Computed values

When AuAgPt$_{3}$ (Cm, No. 8) is calculated with PET-OMAD-S (machine-learned potential), the G$_{H}$ is 49.97 GPa, the isotropic Young's modulus in the Voigt–Reuss–Hill (VRH) scheme is 138.9 GPa, the frequency of the highest optical mode at Γ in the computed cell is 183.7 cm^-1, the energy relative to the composition-weighted average of Pt$_{3}$Au$_{2}$ and Pt$_{3}$Ag$_{2}$ in their R-3m forms is -5.306 meV per atom, the Voigt-Reuss-Hill Poisson ratio ν$_{VRH}$ is 0.390 and the longitudinal sound speed in the polycrystalline material is 3.818 km s⁻¹. We ran HSE06 on AlCs$_{2}$H$_{4}$F (P4/mmm, No. 123) and found that its G$_{H}$ is 13.51 GPa, its elastic constant C$_{33}$ is 64.18 GPa, its elastic constant C$_{44}$ is 15.24 GPa, its energy relative to the composition-weighted average of Cs$_{2}$AlF$_{5}$ and Cs$_{2}$AlH$_{5}$ in their P4/mmm forms is 24.08 meV per atom, its Voigt-Reuss-Hill Poisson ratio ν$_{VRH}$ is 0.151 and its longitudinal sound speed in the polycrystalline material is 3.188 km s⁻¹. We ran MACE-MPA-0 (machine-learned potential) on La$_{8}$As$_{5}$P (I-4, No. 82) and found that its G$_{H}$ is 32.95 GPa, its isotropic Young's modulus in the Voigt–Reuss–Hill (VRH) scheme is 82.29 GPa, its elastic constant C$_{11}$ is 119.9 GPa, its elastic constant C$_{12}$ is 21.21 GPa, its elastic constant C$_{13}$ is 22.94 GPa and its elastic constant C$_{33}$ is 117.5 GPa. We ran BEEF-vdW on ScPoBr (Pmmn, No. 59) and found that its G$_{H}$ is 8.59 GPa, its isotropic Young's modulus in the Voigt–Reuss–Hill (VRH) scheme is 22.09 GPa and its Voigt-Reuss-Hill Poisson ratio ν$_{VRH}$ is 0.285. We ran PET-MAD-S 1.6 (machine-learned potential) on Zn2CdIn3P3Se3 (Cm) and found that its G$_{H}$ is 26.43 GPa, its isotropic Young's modulus in the Voigt–Reuss–Hill (VRH) scheme is 69.06 GPa, its frequency of the highest optical mode at Γ in the computed cell is 349.8 cm^-1, its energy relative to the composition-weighted average of CdInPSe and ZnInPSe in their R3m forms is -1.96 meV per atom, its Voigt-Reuss-Hill Poisson ratio ν$_{VRH}$ is 0.306 and its longitudinal sound speed in the polycrystalline material is 4.340 km s⁻¹. We ran PET-OMat-S (machine-learned potential) on Ag$_{2}$Se$_{2}$S (C2/m, No. 12) and found that its G$_{H}$ is 7.38 GPa, its isotropic Young's modulus in the Voigt–Reuss–Hill (VRH) scheme is 20.89 GPa, its frequency of the highest optical mode at Γ in the computed cell is 352.2 cm^-1, its Voigt-Reuss-Hill Poisson ratio ν$_{VRH}$ is 0.414, its longitudinal sound speed in the polycrystalline material is 3.016 km s⁻¹ and its shear sound speed (polycrystalline) is 1.153 km s⁻¹. When Pb$_{4}$SeTe$_{3}$ (Cmmm, No. 65) is calculated with SevenNet-0 (machine-learned potential), the G$_{H}$ is 20.22 GPa, the isotropic Young's modulus in the Voigt–Reuss–Hill (VRH) scheme is 51.58 GPa, the Voigt-Reuss-Hill Poisson ratio ν$_{VRH}$ is 0.275, the longitudinal sound speed in the polycrystalline material is 2.881 km s⁻¹, the shear sound speed (polycrystalline) is 1.604 km s⁻¹ and the Debye temperature Θ$_{D}$ from the average sound velocity is 164.0 K. We ran PET-MAD-S 1.6 (machine-learned potential) on AlRu$_{3}$Sc$_{2}$ (Cmmm, No. 65) and found that its G$_{H}$ is 69.01 GPa, its isotropic Young's modulus in the Voigt–Reuss–Hill (VRH) scheme is 180.0 GPa, its Voigt-Reuss-Hill Poisson ratio ν$_{VRH}$ is 0.304, its longitudinal sound speed in the polycrystalline material is 5.692 km s⁻¹, its shear sound speed (polycrystalline) is 3.019 km s⁻¹ and its Debye temperature Θ$_{D}$ from the average sound velocity is 404.1 K. When HgCd$_{5}$S$_{3}$Se$_{3}$ (Cm, No. 8) is calculated with PET-OMAD-S (machine-learned potential), the G$_{H}$ is 15.01 GPa, the isotropic Young's modulus in the Voigt–Reuss–Hill (VRH) scheme is 41.25 GPa, the frequency of the highest optical mode at Γ in the computed cell is 278.9 cm^-1, the Voigt-Reuss-Hill Poisson ratio ν$_{VRH}$ is 0.374, the longitudinal sound speed in the polycrystalline material is 3.608 km s⁻¹ and the shear sound speed (polycrystalline) is 1.620 km s⁻¹. We ran LDA on AuAlTe2 (I-42d) and found that its G$_{H}$ is 18.38 GPa, its isotropic Young's modulus in the Voigt–Reuss–Hill (VRH) scheme is 50.24 GPa, its elastic constant C$_{11}$ is 79.26 GPa, its elastic constant C$_{12}$ is 55.63 GPa, its elastic constant C$_{13}$ is 54.92 GPa and its elastic constant C$_{33}$ is 75.74 GPa. We ran PET-MAD-S 1.6+D3(BJ) (machine-learned potential) on Sn$_{3}$SSe$_{5}$ (P31m, No. 157) and found that its G$_{H}$ is 19.77 GPa, its isotropic Young's modulus in the Voigt–Reuss–Hill (VRH) scheme is 50.38 GPa, its elastic constant C$_{11}$ is 109.0 GPa, its elastic constant C$_{12}$ is 39.74 GPa, its elastic constant C$_{13}$ is 14.59 GPa and its elastic constant C$_{33}$ is 36.64 GPa. When LiGaMn2O6 (R3) is calculated with PBEsol, the G$_{H}$ is 111.7 GPa, the isotropic Young's modulus in the Voigt–Reuss–Hill (VRH) scheme is 280.6 GPa, the elastic constant C$_{11}$ is 348.2 GPa and the elastic constant C$_{12}$ is 124.4 GPa. We ran PET-OMat-S (machine-learned potential) on AgYSe$_{2}$ (P2/m, No. 10) and found that its G$_{H}$ is 20.35 GPa, its isotropic Young's modulus in the Voigt–Reuss–Hill (VRH) scheme is 53.49 GPa, its frequency of the highest optical mode at Γ in the computed cell is 199.0 cm^-1, its Voigt-Reuss-Hill Poisson ratio ν$_{VRH}$ is 0.315, its longitudinal sound speed in the polycrystalline material is 3.688 km s⁻¹ and its shear sound speed (polycrystalline) is 1.918 km s⁻¹. When Ga2PAs (Pmc21) is calculated with MACE-MPA-0 (machine-learned potential), the G$_{H}$ is 39.52 GPa, the isotropic Young's modulus in the Voigt–Reuss–Hill (VRH) scheme is 101.3 GPa, the Voigt-Reuss-Hill Poisson ratio ν$_{VRH}$ is 0.282, the Vickers hardness (empirical model) is 5.967 GPa, the longitudinal sound speed in the polycrystalline material is 5.343 km s⁻¹ and the shear sound speed (polycrystalline) is 2.943 km s⁻¹. When AgYLaCa (P4mm, No. 99) is calculated with SevenNet-l3i5 (machine-learned potential), the G$_{H}$ is 14.15 GPa, the isotropic Young's modulus in the Voigt–Reuss–Hill (VRH) scheme is 37.29 GPa, the elastic constant C$_{11}$ is 57.94 GPa, the elastic constant C$_{12}$ is 22.24 GPa, the elastic constant C$_{13}$ is 24.58 GPa and the elastic constant C$_{33}$ is 48.77 GPa. We ran PET-OMat-S (machine-learned potential) on Co3AgPd2Sb6 (R-3) and found that its G$_{H}$ is 37.52 GPa, its isotropic Young's modulus in the Voigt–Reuss–Hill (VRH) scheme is 99.69 GPa, its frequency of the highest optical mode at Γ in the computed cell is 220.8 cm^-1, its energy relative to the composition-weighted average of CoPdSb$_{2}$ and CoAgSb$_{2}$ in their P-3m1 forms is 8.226 meV per atom, its Voigt-Reuss-Hill Poisson ratio ν$_{VRH}$ is 0.329 and its longitudinal sound speed in the polycrystalline material is 4.092 km s⁻¹.